Computed values

| Formula | Theory | Silicon-iodine distance in the activated complex (bond being broken) [angstrom] | Magnitude of the imaginary frequency at the transition state in the rigid-slab approximation [1/cm] | Transition-state net Bader charge of the adsorbate [e] | ZPE correction to E$_{a}$,fwd [eV] |
|---|---|---|---|---|---|
| dissociation of adsorbed cyclo[C(CH$_{3}$)(SiI$_{2}$)CHCHCHCH] into adsorbed cyclo[C(CH$_{3}$)(SiI)CHCHCHCH] and adsorbed I on the Si-terminated (210) surface of HfSi (cell axes ordered b < c < a) | rev-vdW-DF2 | 3.12 | 49 | -0.90 | 0.03 |